Bi<sub>3</sub>Al<sub>5</sub>O<sub>12</sub> (Ia-3d, cubic) / r²SCAN / static relative permittivity 35.1
Mg2Mn3O8 (R-3m) / r2SCAN+U and HSE06 / static relative permittivity 13.0
Zn(IO<sub>3</sub>)(OH) (Cc, monoclinic) / r2SCAN and r2SCAN+rVV10 / static relative permittivity 8.4
ZnInGaSe<sub>4</sub> (I-4, tetragonal) / r2SCAN and r2SCAN+rVV10 / static relative permittivity 10.1
Bi1 K1 P2 Se6 (P2<sub>1</sub>) / r2SCAN and r2SCAN+rVV10 / static relative permittivity 20.4
Ba<sub>2</sub>TeO<sub>5</sub> (C2, monoclinic) / r²SCAN / static relative permittivity 7.9
Zn<sub>2</sub>AuGaTe<sub>4</sub> (I-42m, tetragonal) / r2SCAN and r2SCAN+rVV10 / static relative permittivity 12.9
ThOTe (P4/nmm, tetragonal) / r²SCAN / static relative permittivity 22.2